Calculated properties

Calculations on monoclinic VAg$_3$O$_4$ with DFT (r2SCAN) yield a modulus of rigidity of 13 GPa and an E-modulus of 37 GPa. Calculations on orthorhombic MnNiLiO$_4$ (Imma, orthorhombic) with r2SCAN+U yield a modulus of rigidity of 69 GPa and an E-modulus of 177 GPa.